Q: What does PBE0-D3(BJ)//ωB97X-D3(BJ) give for the gas-phase dissociative ionization e⁻ + MgCl(NEtMe) → MgCl⁺ + NEtMe + 2 e⁻ (remark: not checked against measurements)?
A: The E_th (thermochemical, 0 K) is 10.55 eV.

Q: What does ωB97M-V//ωB97X-D3(BJ) give for the gas-phase dissociative electron attachment e⁻ + PtMe3(NH2) → PtMe2(NH2)⁻ + CH3 (remark: not checked against measurements)?
A: The E_th (thermochemical, 0 K) is -0.08 eV.

Task: estimate the PBE0-D3(BJ)//ωB97X-D3(BJ) result for the gas-phase dissociative ionization e⁻ + As(NH2)(OtBu)2 → As(OtBu)2⁺ + NH2 + 2 e⁻ (remark: not checked against measurements).
Answer: E_th (thermochemical, 0 K) 9.40 eV

Task: estimate the PBE0-D3(BJ)//ωB97X-D3(BJ) result for the gas-phase ion-pair formation e⁻ + CrCp(CO)(NO) → Cr(CO)(NO)⁺ + Cp⁻ + e⁻ (remark: not checked against measurements).
Answer: E_th (thermochemical, 0 K) 9.09 eV

Task: estimate the PBE0-D3(BJ)//ωB97X-D3(BJ) result for the gas-phase dissociative ionization e⁻ + NbCl5(OMe2) → NbCl5 + Me2O⁺ + 2 e⁻ (remark: not checked against measurements).
Answer: E_th (thermochemical, 0 K) 10.28 eV

Q: What does PBE0-D3(BJ)//ωB97X-D3(BJ) give for the gas-phase ion-pair formation e⁻ + V(NtBu)F3 → V(NtBu)F2⁺ + F⁻ + e⁻ (remark: not checked against measurements)?
A: The E_th (thermochemical, 0 K) is 10.36 eV.

Q: What does r2SCAN-D4//ωB97X-D3(BJ) give for the gas-phase dissociative electron attachment e⁻ + MgCpPh → MgPh⁻ + Cp (remark: not checked against measurements)?
A: The E_th (thermochemical, 0 K) is 2.44 eV.

Task: estimate the r2SCAN-D4//ωB97X-D3(BJ) result for the gas-phase ion-pair formation e⁻ + TaO(OH)(OtBu)2 → Ta(OH)(OtBu)2⁺ + O⁻ + e⁻ (remark: not checked against measurements).
Answer: E_th (thermochemical, 0 K) 12.12 eV

Q: What does r2SCAN-D4//ωB97X-D3(BJ) give for the gas-phase ion-pair formation e⁻ + ScCl3(thf) → ScCl2(thf)⁺ + Cl⁻ + e⁻ (thf: tetrahydrofuran) (remark: not checked against measurements)?
A: The E_th (thermochemical, 0 K) is 7.49 eV.

Q: What does r2SCAN-D4//ωB97X-D3(BJ) give for the gas-phase dissociative ionization e⁻ + VCp(OH) → VCp + OH⁺ + 2 e⁻ (remark: not checked against measurements)?
A: The E_th (thermochemical, 0 K) is 18.40 eV.

Q: What does B2GP-PLYP-D3(BJ)//ωB97X-D3(BJ) give for the gas-phase ion-pair formation e⁻ + YH(NEtMe)2 → YH(NEtMe)⁻ + NEtMe⁺ (rearranged) + e⁻ (remark: not checked against measurements)?
A: The E_th (thermochemical, 0 K) is 8.19 eV.

Q: What does ωB97M-V//ωB97X-D3(BJ) give for the gas-phase dissociative ionization e⁻ + MnCp(CO)(PH3) → MnCp(CO) + PH3⁺ + 2 e⁻ (remark: not checked against measurements; a ground state's spin is unsure)?
A: The E_th (thermochemical, 0 K) is 10.43 eV.

Q: What does B2GP-PLYP-D3(BJ)//ωB97X-D3(BJ) give for the gas-phase dissociative ionization e⁻ + LaCl2(OSiMe3) → LaCl(OSiMe3) + Cl⁺ + 2 e⁻ (remark: not checked against measurements)?
A: The E_th (thermochemical, 0 K) is 18.11 eV.

Q: What does ωB97M-V//ωB97X-D3(BJ) give for the gas-phase dissociative electron attachment e⁻ + Hf(CF3)(NMe2)3 → Hf(CF3)(NMe2)2 + NMe2⁻ (remark: not checked against measurements)?
A: The E_th (thermochemical, 0 K) is 3.90 eV.

Q: What does ωB97M-V//ωB97X-D3(BJ) give for the gas-phase ion-pair formation e⁻ + WCl5(OSiMe3) → WCl4(OSiMe3)⁺ + Cl⁻ + e⁻ (remark: not checked against measurements)?
A: The E_th (thermochemical, 0 K) is 6.40 eV.

Q: What does B2GP-PLYP-D3(BJ)//ωB97X-D3(BJ) give for the gas-phase dissociative electron attachment e⁻ + Zr(NMe2)3(O2CH) → Zr(NMe2)2(O2CH) + NMe2⁻ (remark: not checked against measurements)?
A: The E_th (thermochemical, 0 K) is 3.47 eV.

Task: estimate the PBE0-D3(BJ)//ωB97X-D3(BJ) result for the gas-phase ion-pair formation e⁻ + Ti(OMe)4(SMe2) → Ti(OMe)4⁻ + Me2S⁺ + e⁻ (remark: not checked against measurements).
Answer: E_th (thermochemical, 0 K) 8.43 eV

Q: What does ωB97M-V//ωB97X-D3(BJ) give for the gas-phase dissociative electron attachment e⁻ + ScEt2(NH2) → ScEt2⁻ + NH2 (remark: not checked against measurements)?
A: The E_th (thermochemical, 0 K) is 3.71 eV.

Task: estimate the ωB97M-V//ωB97X-D3(BJ) result for the gas-phase dissociative electron attachment e⁻ + TeCl(NEt2) → Te(NEt2) + Cl⁻ (remark: not checked against measurements).
Answer: E_th (thermochemical, 0 K) -0.85 eV

Q: What does B2GP-PLYP-D3(BJ)//ωB97X-D3(BJ) give for the gas-phase dissociative ionization e⁻ + CrO2(NEtMe)2 → CrO2(NEtMe)⁺ (rearranged) + NEtMe + 2 e⁻ (remark: not checked against measurements; the double hybrid and the other functionals disagree; a ground state's spin is unsure)?
A: The E_th (thermochemical, 0 K) is 14.04 eV.

Q: What does CCSD(T)//ωB97X-D3(BJ) give for the gas-phase dissociative ionization e⁻ + YCl3(OMe2) → YCl3⁺ + Me2O + 2 e⁻ (remark: not checked against measurements)?
A: The E_th (thermochemical, 0 K) is 12.21 eV.

Task: estimate the CCSD(T)//ωB97X-D3(BJ) result for the gas-phase dissociative ionization e⁻ + BCl2(OSiMe3) → BCl2⁺ + OSiMe3 + 2 e⁻ (remark: not checked against measurements).
Answer: E_th (thermochemical, 0 K) 13.90 eV

Task: estimate the B2GP-PLYP-D3(BJ)//ωB97X-D3(BJ) result for the gas-phase dissociative ionization e⁻ + Fe(CO)4(NMe3) → Fe(CO)4⁺ + NMe3 + 2 e⁻ (remark: not checked against measurements; the double hybrid and the other functionals disagree; a ground state's spin is unsure).
Answer: E_th (thermochemical, 0 K) 10.06 eV

Q: What does r2SCAN-D4//ωB97X-D3(BJ) give for the gas-phase dissociative ionization e⁻ + Nb(O)Et3 → Nb(O)Et2 + C2H5⁺ + 2 e⁻ (remark: not checked against measurements)?
A: The E_th (thermochemical, 0 K) is 10.78 eV.